crystal  symmetry  method  occupation n_2p per O atom  barycentre of the filled part of the O 2p band referenced to the valence band edge Ev [eV]
CuMnCr2O6  P1  r2SCAN+U  5.0  -4.08